Calculated properties

CuInSiGeO6 in R3, #146; r2SCAN; density ρ: 6.626 g/cm3; average distance from each atom to its closest neighbor: 1.869 Å; cell parameter a: 5.062 Å; lattice constant c: 12.71 Å; mean Ge–neighbor distance (6 nearest neighbors): 1.924 Å; mean Si–neighbor distance (6 nearest neighbors): 1.814 Å
K2CaHfS4 in P2/m, #10; HSE06; density ρ: 3.570 g/cm3; average distance from each atom to its closest neighbor: 2.749 Å; cell parameter a: 6.931 Å; b-axis length: 3.917 Å; lattice constant c: 7.612 Å; interaxial angle β in the conventional cell: 107.0 °
Hf4GaP in I422, #97; r2SCAN; density ρ: 12.16 g/cm3; average distance from each atom to its closest neighbor: 2.729 Å; cell parameter a: 6.531 Å; lattice constant c: 5.216 Å; average nearest-neighbor distance at the 10-coordinate Ga site: 2.753 Å
Nb3CoAl3Ga2 in P-62m, #189; r2SCAN; density ρ: 6.705 g/cm3; average distance from each atom to its closest neighbor: 2.505 Å; cell parameter a: 6.580 Å; lattice constant c: 3.686 Å; average nearest-neighbor distance at the 9-coordinate Ga site: 2.674 Å
La2Zn2AlGa in Cm, #8; r2SCAN; density ρ: 6.153 g/cm3; average distance from each atom to its closest neighbor: 2.804 Å; cell parameter a: 10.79 Å; b-axis length: 4.651 Å; lattice constant c: 7.602 Å; interaxial angle β in the conventional cell: 134.4 °
InB3As2Sb2 in R3m, #160; r2SCAN; density ρ: 5.808 g/cm3; average distance from each atom to its closest neighbor: 2.203 Å; cell parameter a: 3.761 Å; lattice constant c: 37.86 Å; average nearest-neighbor distance at the 4-coordinate B site: 2.248 Å
PbSeS in Pmn21; HSE06; density ρ: 5.838 g/cm3; average distance from each atom to its closest neighbor: 2.472 Å; cell parameter a: 4.526 Å; b-axis length: 5.544 Å; lattice constant c: 7.215 Å; mean nearest-neighbour distance of Se: 2.218 Å
PtCuAl2 in Cmme, #67; r2SCAN; density ρ: 9.444 g/cm3; average distance from each atom to its closest neighbor: 2.581 Å; cell parameter a: 5.414 Å; b-axis length: 7.674 Å; lattice constant c: 5.292 Å; average nearest-neighbor distance at the 14-coordinate Pt site: 2.820 Å
Ru4Zn3NiP4 in P-43m, #215; r2SCAN; density ρ: 7.795 g/cm3; average distance from each atom to its closest neighbor: 2.354 Å; cell parameter a: 5.505 Å; average nearest-neighbor distance at the 4-coordinate Zn site: 2.416 Å
SrMg2In3Pd2 in Cm, #8; r2SCAN; density ρ: 6.287 g/cm3; average distance from each atom to its closest neighbor: 2.744 Å; cell parameter a: 13.09 Å; b-axis length: 4.347 Å; lattice constant c: 8.124 Å; interaxial angle β in the conventional cell: 127.6 °
GaIn3N3As in P3m1, #156; r2SCAN; density ρ: 6.452 g/cm3; average distance from each atom to its closest neighbor: 2.148 Å; cell parameter a: 3.601 Å; lattice constant c: 12.17 Å; average distance from the In site to the atoms in its nearest-neighbour shell: 2.177 Å
SnTiO3 in P21/m; r2SCAN; density ρ: 4.913 g/cm3; average distance from each atom to its closest neighbor: 1.887 Å; cell parameter a: 6.260 Å; b-axis length: 3.670 Å; lattice constant c: 6.772 Å; interaxial angle β in the conventional cell: 111.2 °
YSc2InN4 in R3m; PBEsol; density ρ: 5.921 g/cm3; average distance from each atom to its closest neighbor: 2.284 Å; cell parameter a: 3.278 Å; lattice constant c: 31.61 Å; average nearest-neighbor distance at the 6-coordinate In site: 2.324 Å
ScCuZn2 in Fm-3m, #225; r2SCAN; density ρ: 6.674 g/cm3; average distance from each atom to its closest neighbor: 2.684 Å; cell parameter a: 6.198 Å; average nearest-neighbor distance at the 12-coordinate Cu site: 2.822 Å
P2O in Pnma, #62; r²SCAN+D3(BJ); density ρ: 2.910 g/cm3; average distance from each atom to its closest neighbor: 1.842 Å; cell parameter a: 4.572 Å; b-axis length: 6.426 Å; lattice constant c: 6.056 Å; average distance from the P site to the atoms in its nearest-neighbour shell: 1.844 Å
TaMoPd10 in C2/m, #12; r2SCAN; density ρ: 12.35 g/cm3; average distance from each atom to its closest neighbor: 2.711 Å; cell parameter a: 7.885 Å; b-axis length: 7.869 Å; lattice constant c: 6.137 Å; interaxial angle β in the conventional cell: 108.7 °
TiIrBi in F-43m, #216; r2SCAN; density ρ: 12.09 g/cm3; average distance from each atom to its closest neighbor: 2.716 Å; cell parameter a: 6.272 Å; average nearest-neighbor distance at the 8-coordinate Ir site: 2.716 Å
Lu2S3 in Pnma, #62; rVV10; density ρ: 7.125 g/cm3; average distance from each atom to its closest neighbor: 2.734 Å; cell parameter a: 10.49 Å; b-axis length: 3.797 Å; lattice constant c: 10.44 Å; average distance from the Lu site to the atoms in its nearest-neighbour shell: 2.759 Å; vs measured: Lu2S3 (rhombohedral, R-3c): density 6.26 g/cm³ (298 K)
HfTaCd in P4/nmm, #129; r2SCAN; density ρ: 12.90 g/cm3; average distance from each atom to its closest neighbor: 2.905 Å; cell parameter a: 3.369 Å; lattice constant c: 10.70 Å; average nearest-neighbor distance at the 14-coordinate Cd site: 3.230 Å
Pd4ZnGaP in P4/mmm; r2SCAN; density ρ: 9.523 g/cm3; average distance from each atom to its closest neighbor: 2.526 Å; cell parameter a: 4.027 Å; lattice constant c: 6.362 Å; average nearest-neighbor distance at the 12-coordinate Zn site: 2.730 Å
RbScGeBr6 in P312, #149; r2SCAN; density ρ: 3.435 g/cm3; average distance from each atom to its closest neighbor: 2.763 Å; cell parameter a: 7.080 Å; lattice constant c: 7.601 Å; mean Br–neighbor distance (2 nearest neighbors): 2.729 Å
Cd4Co in I4/m; r2SCAN; density ρ: 9.013 g/cm3; average distance from each atom to its closest neighbor: 2.659 Å; cell parameter a: 7.885 Å; lattice constant c: 3.014 Å; average nearest-neighbor distance at the 2-coordinate Cd site: 2.659 Å
Pd2AgZn in P4/mmm, #123; r2SCAN; density ρ: 10.69 g/cm3; average distance from each atom to its closest neighbor: 2.648 Å; cell parameter a: 2.952 Å; lattice constant c: 6.882 Å; average nearest-neighbor distance at the 13-coordinate Pd site: 2.811 Å
PbHg4Se4Te in I-4m2, #119; r2SCAN; density ρ: 7.391 g/cm3; average distance from each atom to its closest neighbor: 2.733 Å; cell parameter a: 4.508 Å; lattice constant c: 32.13 Å; average nearest-neighbor distance at the 4-coordinate Pb site: 2.949 Å